DFT results

Task: estimate the GGA-PBEsol result for NbVC$_2$ in P-6, #174.
Answer: average DOS within approximately ±0.4 eV of the Fermi level 0.528 states/eV per atom